First-principles data

gas-phase conversion of Sn(CH3)4 to Sn(NH2NH)(CH3)3 via protonolysis by N2H4 with release of CH4 by r²SCAN-D4//ωB97X-D3(BJ) (remark: the same calculation in ωB97M-V missed its lab check on activation energies) → enthalpy of the singlet transition state relative to the separated reactants at 298 K 146.2 kJ/mol